At the optB88-vdW//rev-vdW-DF2 level, the elementary step CH2CCH* → CHCCH* + H* at the Hf/N-terminated (100) surface of HfN (remark: the same calculation in rev-vdW-DF2 missed its lab check) shows an activation barrier from the adsorbed reactant of 1.20 eV. According to r2SCAN+rVV10//rev-vdW-DF2, the reaction SiClI2* → SiClI* + I* on Ni/Si-terminated NiSi(010) (axes b < a < c) (remark: the same calculation in rev-vdW-DF2 missed its lab check; the barrier may be too low, as DFT didn't follow the whole path) has an activation barrier from the adsorbed reactant of 0.20 eV. At the optB88-vdW//rev-vdW-DF2 level, dissociation of adsorbed CH3CCH2 into CH3CCH* and H* on Al-terminated NiAl(100) (remark: the same calculation in rev-vdW-DF2 missed its lab check) shows an activation barrier from the adsorbed reactant of 0.48 eV. At the r2SCAN+rVV10//rev-vdW-DF2 level, the reaction Hhfac* → hfac* + H* on Al/Cu-terminated θ-CuAl2(101) (Hhfac: hexafluoroacetylacetone (enol), hfac: hexafluoroacetylacetonate) (remark: the same calculation in rev-vdW-DF2 missed its lab check; the surface itself rearranges) shows an activation barrier from the adsorbed reactant of 1.05 eV and an energy of the transition state relative to the gas-phase reactant of -1.24 eV. At the optB88-vdW//rev-vdW-DF2 level, the reaction Rh(acac)(cod)* → Rh(acac)* + cod* on Rh(211) (acac: acetylacetonate, cod: 1,5-cyclooctadiene) (remark: the same calculation in rev-vdW-DF2 missed its lab check; the barrier may be too low, as DFT didn't follow the whole path; the barrier may be far too high, as the path may not begin at the reactant's lowest pose; DFT didn't follow the whole path) shows an activation barrier from the adsorbed reactant of 0.45 eV and an energy of the transition state relative to the gas-phase reactant of -3.00 eV. According to r2SCAN+rVV10//rev-vdW-DF2, the reaction IrF6* → IrF5* + F* on Ir(111) precovered with 7.8 O per nm² (1.03 nm² cell) (remark: the same calculation in rev-vdW-DF2 missed its lab check on clean surfaces' barriers) has an activation barrier from the adsorbed reactant of 1.02 eV, an energy of the transition state relative to the gas-phase reactant of -1.12 eV and an energy of the transition state less that on the clean surface, both relative to the gas of 1.63 eV. At the RPBE//rev-vdW-DF2 level, the dissociation of adsorbed CH3CH2OH into adsorbed CH2CH2OH and H on CO-precovered Mo(110) (10.7 CO per nm²) (supercell area of 1.12 nm²) (remark: the barrier may be too high, as the path starts above the reactants' lowest state; the reactant is unbound in this method, so this means little) shows an activation barrier from the adsorbed reactant of 1.86 eV. According to optB88-vdW//rev-vdW-DF2, the reaction AlH(CH3)2* → AlH(CH3)* + CH3* on Al/Sc-terminated Al3Sc(111) precovered with 8.6 Cl per nm² (1.16 nm² cell) (remark: the same calculation in rev-vdW-DF2 missed its lab check on clean surfaces' barriers) has an activation barrier from the adsorbed reactant of 1.25 eV. According to r2SCAN+rVV10//rev-vdW-DF2, the Ti(C6H6)2* fragmentation step giving Ti(C6H6)* + C6H6* on a Ti5Si3(0001) slab with an Si/Ti mixed termination (remark: the same calculation in rev-vdW-DF2 missed its lab check; run without spin, with rev-vdW-DF2's change with spin added) has an activation barrier from the adsorbed reactant of 0.72 eV and an energy of the transition state relative to the gas-phase reactant of -1.98 eV. According to rev-vdW-DF2, CC(O)O* dissociation into CO2* and C* on Ru(10-15) with 14.8 preadsorbed O atoms per nm² (supercell area of 1.35 nm²) (remark: this method missed its lab check on clean surfaces' barriers; the layer rearranges into a higher form than its reference, and a lower one may exist; the search may have missed a lower arrangement of the layer) has an activation barrier from the adsorbed reactant of 0.62 eV. According to optB88-vdW//rev-vdW-DF2, the surface reaction RuO4* → RuO3* + O* on CsCl-type RuSi (110), Ru/Si-terminated, carrying 4.1 I per nm² beforehand (supercell area of 0.97 nm²) (remark: the same calculation in rev-vdW-DF2 missed its lab check on clean surfaces' barriers; the surface itself rearranges; the layer rearranges into a higher form than its reference, and a lower one may exist; an earlier saddle may be higher; the top lies below the separated reactants or products) has an activation barrier from the adsorbed reactant of -0.13 eV, an energy of the transition state relative to the gas-phase reactant of -4.29 eV and an energy of the transition state less that on the clean surface, both relative to the gas of -0.10 eV. At the rev-vdW-DF2 level, Al(CH3)2Cl* → Al(CH3)2* + Cl* on Al/Rh-terminated RhAl(110) with 3.0 preadsorbed PF3 per nm² (supercell area of 1.01 nm²) (remark: this method missed its lab check on clean surfaces' barriers; the saddle has no imaginary mode on a rigid slab) shows an activation barrier from the adsorbed reactant of 0.24 eV, an energy of the transition state relative to the gas-phase reactant of -1.16 eV and an energy of the transition state less that on the clean surface, both relative to the gas of 0.37 eV. At the RPBE//rev-vdW-DF2 level, the reaction SiClF* → SiCl* + F* on Si-terminated HfSi(210) (axes b < c < a) shows an activation barrier from the adsorbed reactant of 0.56 eV. At the r2SCAN+rVV10//rev-vdW-DF2 level, the reaction Mo((CH3)3CNH2)((CH3)3CN)(NH)* → Mo((CH3)3CN)(NH)* + (CH3)3CNH2* on Mo/N-terminated β-Mo2N(001) (remark: the same calculation in rev-vdW-DF2 missed its lab check) shows an activation barrier from the adsorbed reactant of 0.62 eV. According to rev-vdW-DF2, the H-transfer step from adsorbed CH3NH2 to the Pt(111) surface, CH3NH2* → CH2NH2* + H* (remark: this method missed its lab check) has an activation barrier from the adsorbed reactant of 1.07 eV and an energy of the transition state relative to the gas-phase reactant of -0.37 eV. According to r2SCAN+rVV10//rev-vdW-DF2, the surface step AlH(CH3)2(ads) → AlH(CH3)(ads) + CH3(ads) on Al/Co-terminated CoAl(110) with a preadsorbed CH2CHCH2 coverage of 3.3 nm⁻² (supercell area of 0.91 nm²) (remark: the same calculation in rev-vdW-DF2 missed its lab check on clean surfaces' barriers; the saddle has no imaginary mode on a rigid slab; the energy of spin polarization is rev-vdW-DF2's; the barrier may be too low, as DFT didn't follow the whole path; the slab's lower magnetic state isn't used) has an activation barrier from the adsorbed reactant of 0.95 eV, a reverse activation barrier from the separately adsorbed products of 1.89 eV and an energy of the transition state relative to the gas-phase reactant of -1.87 eV. According to rev-vdW-DF2, the reaction SiH3OCH3* → CH3O* + SiH3* on Si-terminated ZrSi2(021) (axes c < a < b) (remark: this method missed its lab check) has an activation barrier from the adsorbed reactant of 0.22 eV and an energy of the transition state relative to the gas-phase reactant of -0.68 eV. According to rev-vdW-DF2, Si2H6* → SiH3SiH2* + H* on Si-terminated PtSi(011) (b < a < c) with 5.1 F nm⁻² preadsorbed (supercell area of 1.58 nm²) (remark: this method missed its lab check on clean surfaces' barriers; it may split as it lands) has an activation barrier from the adsorbed reactant of 0.36 eV. According to optB88-vdW//rev-vdW-DF2, Al(CH3CH(CH2)CH3)2Br* → Al(CH3CH(CH2)CH3)2* + Br* on the Al-terminated D0₂₃ ZrAl3(110) surface (remark: the same calculation in rev-vdW-DF2 missed its lab check; a lower path, on which other bonds change too, may exist) has an activation barrier from the adsorbed reactant of 0.17 eV and an energy of the transition state relative to the gas-phase reactant of -1.59 eV. At the rev-vdW-DF2 level, SiH2SiH2(a) → 2 SiH2(a) over the Co/Si-terminated CoSi2(110) facet (remark: this method missed its lab check; the saddle has no imaginary mode on a rigid slab; the barrier may be far too high, as the path may not begin at the reactant's lowest pose) shows an activation barrier from the adsorbed reactant of 0.96 eV. According to RPBE//rev-vdW-DF2, Si2H6(ads) → 2 SiH3(ads) on NiSi2(111) (Si-terminated) with a preadsorbed Si coverage of 15.6 nm⁻² (supercell area of 1.15 nm²) (remark: the reactant is unbound in this method, so this means little) has an activation barrier from the adsorbed reactant of 1.29 eV. At the rev-vdW-DF2 level, SiH2Cl2* → SiHCl2* + H* on Co/Si-terminated CoSi(100) with 3.4 preadsorbed CH2CHCH2 per nm² (supercell area of 1.17 nm²) (remark: this method missed its lab check on clean surfaces' barriers; the layer rearranges into a higher form than its reference, and a lower one may exist; an adsorbed state may be short-lived; it may split as it lands) shows an activation barrier from the adsorbed reactant of 0.21 eV. According to r2SCAN+rVV10//rev-vdW-DF2, the reaction Al(CH3)2(Cp)* → Al(CH3)2* + (Cp)* on Al/Ru-terminated RuAl(110) (remark: the same calculation in rev-vdW-DF2 missed its lab check; an adsorbate's ring lies on the surface, and has nearly left its metal; the slab's lower magnetic state isn't used; further bonds break past the saddle) has an activation barrier from the adsorbed reactant of 0.41 eV. At the optB88-vdW//rev-vdW-DF2 level, the step SiFN(CH3)2* → N(CH3)2* + SiF* on the tetragonal polymorph of MoSi2, (110) facet, Mo/Si-terminated (remark: the same calculation in rev-vdW-DF2 missed its lab check) shows an activation barrier from the adsorbed reactant of 0.88 eV.